Ag3Cu [P4/mmm], (110) surface, 8.0 Å film by r²SCAN (remark: doubtful) -> density of states within about 0.2 eV of the Fermi energy 0.353 states/eV per atom